DFT results

t-O2Zr, (001)-plane biaxial strain: -3% | DFT (PBE) | lattice strain Δd/d0 of the (001) planes: 1.571 %
HfSiS (P4/nmm), +1% biaxial strain in the (001) plane | DFT (PBEsol) | lattice strain Δd/d0 of the (001) planes: -0.554 %
In2GaAlSb4 (P-4m2), +2.4% biaxial strain in the (001) plane | DFT (PBEsol) | lattice strain Δd/d0 of the (001) planes: -2.479 %
ThCr2Si2-type As2BaFe2, (001)-plane biaxial strain: -1% | DFT (PBE) (remark: doubtful) | lattice strain Δd/d0 of the (001) planes: 1.302 %
BaHf2O6Sr (No. 123), (001)-plane biaxial strain: -2% | DFT (PBE) | lattice strain Δd/d0 of the (001) planes: 1.006 %
As2BaCoFe (No. 119), (001)-plane biaxial strain: +1% | DFT (PBEsol) | lattice strain Δd/d0 of the (001) planes: -1.139 %
AsFeNa (No. 129), (001)-plane biaxial strain: -2.4% | DFT (PBEsol) | lattice strain Δd/d0 of the (001) planes: 2.604 %
scheelite GeHfO4, (001)-plane biaxial strain: +1.5% | DFT (PBEsol) | lattice strain Δd/d0 of the (001) planes: -1.175 %
Bi2Pd (I4/mmm), +2.4% biaxial strain in the (001) plane | PBE+D3(BJ) | lattice strain Δd/d0 of the (001) planes: -2.705 %
HfO6Sr2Ti (No. 87), (001)-plane biaxial strain: +0.75% | DFT (PBE) | lattice strain Δd/d0 of the (001) planes: -0.447 %
Al8Cu4Lu (No. 139), (001)-plane biaxial strain: -0.5% | r2SCAN meta-GGA | lattice strain Δd/d0 of the (001) planes: 0.255 %
RuPt (P4/mmm), -1.6% biaxial strain in the (001) plane | r2SCAN meta-GGA | lattice strain Δd/d0 of the (001) planes: 1.730 %
tetragonal Bi2O9SrTa2, (001)-plane biaxial strain: -2% | r2SCAN meta-GGA | lattice strain Δd/d0 of the (001) planes: 2.139 %
pre-perovskite PbTiO3 (I4/m), +2.4% biaxial strain in the (001) plane | r2SCAN meta-GGA | lattice strain Δd/d0 of the (001) planes: -1.190 %
Mg2SSe (P-4m2), -2% biaxial strain in the (001) plane | DFT (PBEsol) | lattice strain Δd/d0 of the (001) planes: 2.797 %
GeSiW (No. 107), (001)-plane biaxial strain: -2% | DFT (PBE) | lattice strain Δd/d0 of the (001) planes: 0.979 %